Mg₂CoZn₂Cu in C2/m by PET-OMat-S (machine-learned potential) => formation energy -0.14 eV/atom
MgAg₅ in F4̄3m by hybrid DFT (HSE06) => formation energy 0.03 eV/atom